Computed values

When copper on W sites in the tetragonal WSi2(110) / Ti-terminated TiN(111) coincidence interface (A = 0.71 nm² per solute, coincidence lattice of 4:9 surface meshes, azimuthal rotation 0.2°, TiN strained by 1.2% and 0.4%) is calculated with r2SCAN meta-GGA (remark: not checked against measurements; an idealized interface, with no sites tried inside the TiN), the min E_seg vs. substitutional solute in bulk WSi2 (E_seg < 0: segregation favored) is -2.44 eV.

We ran DFT (PBEsol) on Sb substituting for Si at the coincidence interface of tetragonal WSi2(110) with Si-terminated 3C-SiC(111) (A = 0.71 nm² per solute, coincidence lattice of 4:9 surface meshes, azimuthal rotation 0.2°, SiC strained by -1.7% and -2.5%) (remark: not checked against measurements; an idealized interface, with no sites tried inside the SiC) and found that its min E_seg vs. substitutional solute in bulk WSi2 (E_seg < 0: segregation favored) is -1.57 eV.

When Si-site Al at the symmetric tilt grain boundary with (114) boundary plane and [1-10] tilt axis in C11b WSi2 (Γ = 1/0.82 atoms/nm²) is calculated with RPBE (remark: not checked against measurements), the min E_seg vs. substitutional solute in bulk WSi2 (E_seg < 0: segregation favored) is 0.01 eV.

We ran r2SCAN meta-GGA on substitutional Si on W sites at the WSi2(110)/TaN(0001) interface (tetragonal WSi2, Ta-terminated WC-type TaN) (substituting on the most compressed W site, one antisite atom per 0.71 nm², matched at 4:9 surface cells, rotated by 0.2°, TaN strained by 3.1% and 2.3%) (remark: not checked against measurements; an idealized interface, with no sites tried inside the TaN) and found that its ΔE_seg from a substitutional site in bulk WSi2 (negative = attractive) is -0.87 eV.